## β-ZrF4(100), ligand transfer F* + HCOOH → HCOO* + HF, which hands HCOO to a top Zr atom (originally bonded to 6 F), 1.54 nm² cell
r2SCAN+rVV10 results
remark: the saddle may be that of another motion
O-Zr separation at the saddle point (bond formed in the reaction): 1.96 Å
H-F separation at the saddle point (bond formed in the reaction): 0.95 Å
r(H-O) at the TS, bond broken: 2.50 Å
r(F-Zr) at the TS, bond broken: 2.36 Å
lower limit of the imaginary vibrational frequency at the transition state: 167 cm^-1